In2GaAlP4 [I-42m]
functional: r2SCAN
theoretical energy gap: 1.84 eV
measured: Al0.25Ga0.25In0.5P (alloy, F-43m): band gap = 2.25 eV (disordered alloy, at direct-indirect crossover composition)

rhombohedral K₂TiMoO₆ [#160]
functional: an optimally tuned hybrid with spin-orbit coupling
theoretical energy gap: 3.49 eV

Er2NiGa3 [Cm]
functional: r2SCAN
remark: 4f levels left out
theoretical energy gap: 0.00 eV

orthorhombic Ba₂CdSe₃ [#62]
functional: HSE06
theoretical energy gap: 2.54 eV

monoclinic K₃NaAu₂P₂ [#6]
functional: HSE06
theoretical energy gap: 1.30 eV

rhombohedral Cd₂ScSbO₆ [#146]
functional: HSE06
theoretical energy gap: 3.33 eV

orthorhombic Re₂BeB [#63]
functional: r2SCAN
theoretical energy gap: 0.00 eV

tetragonal LuAgS₂ [#141]
functional: HSE06
theoretical energy gap: 1.73 eV

triclinic SnGe₂O₅ [#2]
functional: r2SCAN
theoretical energy gap: 2.34 eV

tetragonal RbPbBr₃ (rubidium lead bromide) [#127]
functional: HSE06
theoretical energy gap: 2.45 eV

rhombohedral NaTaO₃ (sodium tantalate) [#148]
functional: HSE06
theoretical energy gap: 6.36 eV
measured: NaTaO3 (orthorhombic perovskite, Pnma): band gap = 4.0 eV

monoclinic KSbO₂ [#15]
functional: G0W0 with spin-orbit coupling
theoretical energy gap: 3.80 eV

GaSbO4 [I41md]
functional: DD-r2SCANH with spin-orbit coupling
theoretical energy gap: 4.11 eV

LiTl2YCl6 [Fm-3m]
functional: HSE06
theoretical energy gap: 5.33 eV

orthorhombic K₂PtS₂ [#71]
functional: HSE06
theoretical energy gap: 2.41 eV

monoclinic AgPS₃ [#12]
functional: HSE06
theoretical energy gap: 2.34 eV

orthorhombic SeO₂ (selenium dioxide) [#26]
functional: HSE06
theoretical energy gap: 4.84 eV

trigonal NaGeIO₆ [#149]
functional: DD-r2SCANH with spin-orbit coupling
theoretical energy gap: 6.37 eV

tetragonal Li₄BeP₂ [#115]
functional: HSE06
theoretical energy gap: 1.93 eV

orthorhombic BaIn₂Br₄ [#59]
functional: HSE06
theoretical energy gap: 2.08 eV

monoclinic Hg₂Zn₃(CN)₄Cl₂ [#8]
functional: HSE06
theoretical energy gap: 3.96 eV

rhombohedral Li₂Mg₅Hf₁₀N₁₆ [#166]
functional: r2SCAN
theoretical energy gap: 0.00 eV

cubic Ca₃AsCl₃ [#221]
functional: r2SCANh
theoretical energy gap: 2.77 eV

hexagonal SrBrCl [#189]
functional: HSE06
theoretical energy gap: 5.63 eV